Simulation summary

In9MgLa2 [P-3m1], (0001) plane strained biaxially by +1.5% by r2SCAN -> length of lattice vector a 6.737 Å, c 8.217 Å, D_calc 6.866 g/cm³, mean NN distance 3.278 Å, d_min(La–first shell) 3.373 Å, distance from lanthanum to the furthest atom in its first coordination sphere 3.420 Å